LaLuTa2O8 (#5)
functional: mTASK
remark: doubtful
effective mass of electrons: 1.55 m0

W2AlSb3 (#115)
functional: MACE-MPA-0 (machine-learned potential)
cell volume per atom: 19.4 Å^3/atom